When the (Cl(O) + F(i)) complex in m-zirconia (charge -1, spin 1/2, on the O site with 3 Zr at a mean 2.09 Å, about C1 symmetry, nucleus: F with 3 Zr at 2.14 to 2.56 Å and 1 O at 2.29 Å, part of the defect, 3.37 Å from the atom with the most spin) is calculated with PBEsol on HSE06 geometries (remark: in a test radical the isotropic part was over 25% off the all-electron value), the isotropic ¹⁹F hyperfine coupling a is 15.2 MHz and the axial ¹⁹F hyperfine coupling b (A∥ = a + 2b) is 5.57 MHz. We ran r2SCAN on HSE06 geometries on the (C(O) + F(O)) complex in ordered Hf0.5Zr0.5O2 (Pc) (polar orthorhombic phase, Hf and Zr in alternate (001) planes, charge -2, spin 1/2, on the O site with 1 Hf and 2 Zr at a mean 2.11 Å and the O site with 2 Hf and 2 Zr at a mean 2.19 Å, about C1 symmetry, nucleus: F with 2 Zr at 2.14 to 2.37 Å and 1 Hf at 2.27 Å, part of the defect, 2.14 Å from the atom with the most spin) (remark: in a test radical the isotropic part was over 25% off the all-electron value) and found that its isotropic ¹⁹F hyperfine coupling a is 5.68 MHz and its axial ¹⁹F hyperfine coupling b (A∥ = a + 2b) is 8.66 MHz. When F on O's site next to interstitial H in MgO (Fm-3m) (charge +1, spin 1/2, about C3v symmetry, nucleus: F with 1 H at 1.98 Å and 3 Mg at 2.05 Å, part of the defect, 1.98 Å from the atom with the most spin) is calculated with DD-PBE0 on HSE06 geometries (remark: this charge is never the stable one), the isotropic ¹⁹F hyperfine coupling a is 543 MHz, the axial ¹⁹F hyperfine coupling b (A∥ = a + 2b) is 92.8 MHz and the net spin on the atom (in its Voronoi cell) is 0.048 electrons. When the (Al(Ti) + F(O)) complex in tetragonal strontium titanate (charge +1, spin 1/2, on the O site with 4 Sr and 2 Ti at a mean 2.49 Å, about C1 symmetry, nucleus: F with 1 Al at 2.00 Å, 1 Ti at 2.20 Å and 2 Sr at 2.64 to 2.72 Å, part of the defect, 2.64 Å from the atom with the most spin) is calculated with HSE06 (remark: some of the distortion may be the host's own; in a test radical the isotropic part was over 25% off the all-electron value), the isotropic ¹⁹F hyperfine coupling a is -16.8 MHz and the axial ¹⁹F hyperfine coupling b (A∥ = a + 2b) is 1.00 MHz.